Compound, Space group, Theory, Energy of formation [eV per atom]
GeNbSi2Ta2Ti3, Amm2, DFT-PBEsol, -0.65